{"formula": "alpha-Al2O3", "sg": "R-3c", "case": "Mg on Al's site next to N on O's site, charge 0, spin 1, about C1 symmetry, nucleus: N with 3 Al at 1.91 to 2.25 Å and 1 Mg at 2.30 Å, part of the defect and with the most spin", "xc": "PBEsol on HSE06 geometries", "¹⁴N isotropic hyperfine coupling constant [MHz]": 13.0, "¹⁴N anisotropic hyperfine constant b (A∥ = a + 2b) [MHz]": -17.6, "e²Qq/h (¹⁴N) [MHz]": -5.44, "Voronoi spin population of the atom [electrons]": 1.418}
{"formula": "β-Si3N4(0001) with 6.0 F and 6.0 NH per nm²", "case": "etch step (*N)2SiF2 + COF2(g) → (*N)SiF3 + *N(COF) (COF2 breaking the Si-N back bond; once the site has reacted with 1 HF; the site also has a dative bond to *NH2), 1.50 nm² cell", "xc": "r2SCAN+rVV10", "ZPE correction to Ea (adsorbed state → TS) [eV]": -0.02, "zero-point energy correction to the TS energy with respect to the isolated reactants [eV]": 0.00, "zero-point vibrational energy (ZPVE) correction to the pre-reaction adsorption energy [eV]": 0.02, "zero-point energy difference, product minus isolated reactants [eV]": 0.05}
{"formula": "NH3(ads) → NH2(ads) + H(ads) on acetylacetonate-covered Rh(211) (1.7 ligands/nm²)", "case": "1.78 nm² cell, acac: acetylacetonate", "xc": "optB88-vdW//rev-vdW-DF2", "remark": "the same calculation in rev-vdW-DF2 missed its lab check on clean surfaces' barriers", "Ea from the adsorbed reactant [eV]": 1.15, "Ea of the reverse step, with the products adsorbed apart as the reference [eV]": 1.25}
{"formula": "WCl5 + 5/4 Si2H6 → W + 5/2 SiCl2 + 15/4 H2 (solid W, all other species gaseous)", "xc": "rev-vdW-DF2", "remark": "this method missed its lab check, putting depositions too far uphill", "electronic reaction energy ΔEr [eV]": 0.07, "reaction free energy at 200 °C with each gas at 1 bar [eV]": -2.58, "reaction free energy at 300 °C with each gas at 1 bar [eV]": -3.07, "reaction free energy at 400 °C with each gas at 1 bar [eV]": -3.57}